Computed values

Task: estimate the LDA result for B19 TiPt (remark: doubtful: it includes the strain energy of another functional's geometry).
Answer: energy of formation -0.94 eV/atom

Task: estimate the SevenNet-0 (machine-learned potential) result for ordered In1.5Ga0.5O3 (R3, rhombohedral).
Answer: energy of formation -1.64 eV/atom

Q: What does SevenNet-l3i5 (machine-learned potential) give for ordered ZrMo0.5W0.5Te8 (I422, tetragonal)?
A: The energy of formation is -0.30 eV/atom.

Q: What does LDA give for SO6I2 (C2/c)?
A: The energy of formation is -1.04 eV/atom.

Task: estimate the SevenNet-0+D3(BJ) (machine-learned potential) result for ordered CdGe0.5Si0.5O3 (R3, rhombohedral).
Answer: energy of formation -1.81 eV/atom

Q: What does MACE-MPA-0 (machine-learned potential) give for YSc4N5 (I4/m)?
A: The energy of formation is -1.88 eV/atom.

Task: estimate the PBE result for alpha-quartz GeO2 (P3121).
Answer: energy of formation -1.60 eV/atom
Measurements on it find a formation enthalpy of -131.7 kcal/mol (quartz type).

Task: estimate the rSCAN result for In2Al8P5As5 (Cm) (remark: doubtful: it includes the strain energy of another functional's geometry).
Answer: energy of formation -0.62 eV/atom

Q: What does PET-MAD-S 1.6 (machine-learned potential) give for SnAsSe3 (R-3, rhombohedral) (remark: doubtful: it includes the strain energy of another functional's geometry)?
A: The energy of formation is -0.15 eV/atom.

Q: What does PBE give for rock-salt hafnium nitride?
A: The energy of formation is -1.66 eV/atom.
As measured, HfN (Fm-3m) has a formation enthalpy of -88.2 kcal/mol (B1, 298 K).

Q: What does r²SCAN give for TaW3Mo2 (Amm2, orthorhombic)?
A: The energy of formation is -0.07 eV/atom.

Q: What does PET-OMat-S (machine-learned potential) give for silicon carbide (Pm, monoclinic)?
A: The energy of formation is 0.41 eV/atom.
When SiC (phase not stated) is measured, the formation enthalpy is -66.98 kJ/mol (298 K).